Simulation summary

Formula & Space group & Case & Functional & Result \\
\hline
YNbSe4 & I41/a & at 4 GPa & SCAN+rVV10 & calculated VBM–CBM gap 0.61 eV \\
β-tellurium trioxide & - & - & HSE06 hybrid DFT & calculated minimum direct band gap 3.015 eV; hole effective mass (harmonic mean over directions) 4.203 m_0 \\